Computed values

Task: estimate the DFT-LDA result for monoclinic LiAgAl2TeSe3 (Cm, #8) (remark: doubtful: it includes the strain energy of another functional's geometry).
Answer: mixing enthalpy with respect to I-42m LiAgAl2Se4 and I-42m LiAgAl2Te4 7.750 meV/atom